DFT-PBEsol gives Mn2Fe4GeGa (Amm2) a mean distance from Fe to its 12 nearest neighbours of 2.516 Å.